a neutral O atom interacting with a neutral W atom in vacuum (state: lowest found, energy reference: free atoms) was studied in scalar-relativistic CCSD(T) (remark: not checked against measurements; lacks spin-orbit coupling, which matters here), where its interatomic potential at 1.4 Å equals -3.940 eV and its interatomic potential at 1.5 Å equals -6.276 eV.
the reaction H2* + Cl* → HCl* + H* on Si-terminated C54-TiSi2(111) was studied in optB88-vdW//rev-vdW-DF2 (remark: the same calculation in rev-vdW-DF2 missed its lab check; DFT didn't follow the whole path), where its reaction barrier referenced to the separately adsorbed reactants equals 0.99 eV.
Within r2SCAN+rVV10, wurtzite Al₀.₇₅Sc₀.₂₅N doped with O (6.25% of anion sites), charge-compensated by cation vacancies (2.08% of cation sites) ((0001) film, +1% biaxial strain, one Al₃₅Sc₁₂N₄₅O₃ SQS) is found to have an average volume per cation of 22.69 Å3, a c/a ratio of 1.522, a ⟨u⟩ of 0.3974 and a mean in-plane stress (tensile positive) of 3.3 GPa.
Within r2SCAN-D4//ωB97X-D3(BJ), the dissociative (e,2e) reaction of gas-phase FeO leading to O⁺ and atomic Fe (remark: not checked against measurements) is found to have a thermochemical threshold Eth(0 K) of 18.63 eV.
Within optB88-vdW on rev-vdW-DF2 geometries, an ordered monolayer of the silanetriol C12H28O3Si (O-H* + R-Si(OH)3 → O-Si(OH)2R* + H2O, R = dodecyl) on β-Si₃N₄(0001) with OH at 6.0 × 10¹⁴ cm⁻² and NH at 6.0 × 10¹⁴ cm⁻² (remark: not checked against measurements; the silanes aren't cross-linked; a small difference, which magnifies errors) is found to have a ΔE_rxn per additional molecule for a coverage change from 2.00 to 4.00 nm⁻² (exothermic if negative) of -1.1 eV.
Within r2SCAN+rVV10, wurtzite AlN with Lu on 33.3% of the cation sites ((0001) film at +1% biaxial strain, one quasi-random Al32Lu16N48 cell) (remark: not checked against measurements) is found to have a lattice parameter a of 3.344 Å and a c-axis length of 5.052 Å.
Within HSE06 at r2SCAN's lattice, an antimony–carbon defect pair (Sb_Si–Cᵢ) in Si (defect charge +1, Cs point symmetry) is found to have an average C–Si bond length (2 bonds of the defect C, 64-site supercell, single k-point) of 1.748 Å.
Within DFT (r2SCAN), a vacancy–vacancy defect pair (V_Ga–V_N) in GaN (charge-state-specific ground-state geometry) (remark: not checked against measurements) is found to have a relaxation volume for q = -1, EF at the VBM of -2.5 Å3, a relaxation volume in charge state -1 with the Fermi level at the conduction band minimum of -8.3 Å3, a biaxial strain coefficient of the formation energy ((001) plane, tensile strain positive) in charge state -1, Fermi energy at the valence-band maximum of 70 meV/%, a dE_f/dε for uniaxial stress ∥ [100] (ε > 0 in tension, q = -1, EF = E_VBM, min. over orientations) of -3 meV/% and a max. dE_f/dε over orientations (uniaxial stress ∥ [100], tensile ε > 0, q = -1, EF = E_VBM) of 72 meV/%.
the reaction Mo(CH2CHCH2)Cp(CO)2(g) + 14/3 O3(g) → Mo(s) + 6 CO2(g) + 4 CO(g) + 5 H2(g) was studied in CCSD(T) with measured sublimation enthalpies, where its ΔH_298K for the reaction equals -34.77 eV.
Within CCSD(T)//ωB97X-D3(BJ), the gas-phase dissociation LaO(OH) → LaO + OH (remark: not checked against measurements) is found to have a bond dissociation energy D_0 of 4.65 eV.
One CO2 molecule in amorphous organosilica (SiCOH) with a quarter of its siloxane linkages replaced by Si-CH₂-Si (represented by Si₃₂C₁₆O₄₈H₃₂) (one supercell's bottleneck, ring window of 7 Si + 7 O atoms, centered 2.45 Å from the nearest atom of the guest-free host, minimum contact distance d(O–H) = 2.58 Å) was studied in r2SCAN+rVV10 (remark: the glass is a bond-switching model), where its length of the diffusive jump over the energy barrier equals 3.2 Å, its Δr_max of the glass atoms (initial to final state of the jump) equals 0.3 Å, its activation energy for that single hop out of the shallower well (coarser computational settings) equals 0.11 eV and its diffusion barrier of that individual hop from its more stable site, with coarser settings equals 0.35 eV.
Within ωB97M-V//r2SCAN+rVV10, the reaction Hf(HCOO)* + 3 Cl* → Hf vacancy + HfCl3(HCOO)(g) at a top Hf atom (originally bonded to 4 O and 3 Cl) on chlorinated monoclinic HfO2(-111), with 9.2 Cl per nm² (1.31 nm² cell) (remark: not checked against measurements; a state may be metastable; includes the strain of a crowded layer; may include a rearrangement of the surface) is found to have a desorption energy of the volatile etch product of 2.57 eV.
an isolated pair of neutral Sr and Au atoms (lowest electronic state found, relative to the separate atoms) was studied in scalar-relativistic Hartree-Fock (remark: not checked against measurements), where its interatomic potential at 2.4 Å equals -0.132 eV.
a single N-for-O substitution in amorphous-phase InGaZnO₄ (Fermi level at the conduction band edge, reference states ½N₂ and ½O₂, oxygen site with original nearest neighbors Zn (1.96 Å) and In (2.03, 2.08 Å)) was studied in DFT (r2SCAN) (remark: a learned potential made the glass; not checked against measurements, and a related check on crystals missed; one site in one model; in a larger cell the conduction band may take its electrons), where its charged-state formation energy (q = -1) equals 4.43 eV.
Within TASK on r2SCAN geometries, 4H-SiC (P63mc) doped with 3.8×10²⁰ cm⁻³ Sb (0.781% of the Si sublattice) (ordered neutral h-site dopants, 4 C neighbors, undoped-host lattice (r2SCAN), site sym. 3m, w/o SOC) (remark: not checked against measurements; another form is close in energy, and other methods may prefer it) is found to have a v_doped/v_undoped (band velocity at the Fermi surface, supercell folding corrected) of 1.01, a spectral weight of the unfolded band at the Fermi surface of 91 %, a relative Sb weight in the band's Fermi-surface states of 4.3 % and a projected weight of the undoped band on the atom to be replaced, at the Fermi surface of 0.6 %.
Within CCSD(T)//ωB97X-D3(BJ), the gas-phase dissociative ionization e⁻ + SnOBr2 → SnOBr⁺ (rearranged) + Br + 2 e⁻ (remark: not checked against measurements) is found to have a thermochemical threshold Eth(0 K) of 10.66 eV.
the dissociation of adsorbed Cu(CH₃C(O)CHC(CH₂)O)(acac) into Cu(acac)* and CH₃C(O)CHC(CH₂)O* on Cu(111) (acac: acetylacetonate) was studied in optB88-vdW//rev-vdW-DF2 (remark: the same calculation in rev-vdW-DF2 missed its lab check), where its Ea from the adsorbed reactant equals 0.49 eV.
The band of the antisymmetric C-H stretch of CH3 bonded to C (2 modes per cell) at the reacting site before the step Et* + H* → C2H6 (earlier: C2H6 dissociates at a bond to H) on pristine Ru(0001) (1.0 nm² surface cell) was studied in DFT (PBEsol) (remark: such values missed their lab check in r2SCAN+rVV10), where its intensity-weighted ⟨ν̃_harm⟩ equals 3017 cm^-1.
The reaction B(CH3)3(g) → B(CH3)2* + CH3* (dissociative adsorption; B(CH3)2 goes to the C atom and CH3 to the Si atom) at an atom of a step's edge and a top atom bonded to it (bare C and bare Si) on otherwise H-covered 4H-SiC(0001) with bilayer steps (2.62 nm² cell) was studied in RPBE//r2SCAN+rVV10 (remark: r2SCAN+rVV10 missed its lab check on barriers), where its Ea (relative to the adsorbed state) equals 0.35 eV, its apparent barrier referenced to separated reactants equals 0.63 eV, its reverse reaction barrier equals 1.76 eV and its energetic span δE, max(Ej − Ei) with state j after state i equals 0.63 eV.
Within DFT-LDA, B-doped wurtzite Ga₀.₇₅Sc₀.₂₅N with B on 4.17% of cation sites (stress-free, single Ga₃₄Sc₁₂B₂N₄₈ special quasirandom structure, collective polarization reversal through the hexagonal-BN-like intermediate) (remark: not checked against measurements) is found to have a polarization switching barrier of 244.9 meV per formula unit and a ΔE between final and initial polarization states, E_final − E_initial, with dopants kept on their original sites of -0.7 meV per formula unit.
An In atom (neighbours O at 2.03, 2.19, 2.23, 2.33 and 2.42 Å; H at 1.88 Å; nearest metal Ga at 2.96 Å; 1.88 Å from the defect) at an O vacancy holding one H (charge -1; as H on metal; the missing O was bonded to 3 In and 1 Ga; nearest metals Ga at 1.6 Å, In at 2.2 Å, In at 2.4 Å, In at 2.5 Å and Ga at 3.4 Å) in amorphous In-Ga-Zn oxide (In:Ga:Zn = 2:1:2) was studied in DFT (r2SCAN) (remark: not checked against measurements; a learned potential made the glass; the structure isn't a minimum in HSE06; it may ionize in a larger cell; metals trap two of the electrons, and in HSE06 such forms are almost never as stable as charge +1; without the cell's charged background, about 0.2 eV higher per unit of positive charge; with the core hole its sign may differ), where its initial-state indium 1s core-electron binding energy minus its mean value in the film without defects equals 0.17 eV and its initial-state In 1s core-level binding energy shift relative to the same atom in the defect-free structure equals 0.56 eV.
Within RPBE on rescaled r2SCAN geometries, PtAl [P2₁3, no. 198] (remark: not checked against measurements) is found to have a bulk Sharvin conductance per unit area in the [11̄0] direction at 300 K of 0.226 ×10¹⁵ S/m².
A phosphorus–hydrogen defect pair (P_Si–Hᵢ) in alpha-quartz SiO₂ (charge +1, spin 1/2, about C1 symmetry, nucleus: O with 2 Si at 1.61 to 1.63 Å, 2.85 Å from the atom with the most spin) was studied in hybrid DFT (HSE06) (remark: this charge is never the stable one), where its p-orbital spin population in the atom's PAW sphere equals 0.008 electrons.
InFI⁺ formation from gas-phase InF₂I (e⁻ + InF₂I → InFI⁺ + F + 2e⁻) was studied in CCSD(T)//ωB97X-D3(BJ) (remark: not checked against measurements), where its thermochemical threshold Eth(0 K) equals 12.51 eV.